Computed values

Crystal & Symmetry & System & Method & Remark & Result \\
\hline
3C-SiC & No. 216 & Rh-for-Si substitution, 3C polytype, charge -1, spin 1, about Cs symmetry, nucleus: C with 3 Si at 1.84 to 1.87 Å and 1 Rh at 2.02 Å, 2.02 Å from the atom with the most spin, the lower in isotropic coupling's size of 2 such & r2SCAN on HSE06 geometries & the ground state is unsure; in a test radical the isotropic part was over 25% off the all-electron value & isotropic ¹³C hyperfine coupling a 3.62 MHz; axial ¹³C hyperfine coupling b (A∥ = a + 2b) 4.12 MHz \\
C & Fd-3m & Mg on C's site next to interstitial C, charge -1, spin 1/2, about Cs symmetry, nucleus: C with 4 C at 1.49 to 1.56 Å, 2.25 Å from the atom with the most spin, mean of 2 alike & DD-PBE0 on HSE06 geometries & - & isotropic ¹³C hyperfine coupling a 33.3 MHz; axial ¹³C hyperfine coupling b (A∥ = a + 2b) 3.69 MHz; net spin on the atom (in its Voronoi cell) 0.030 electrons \\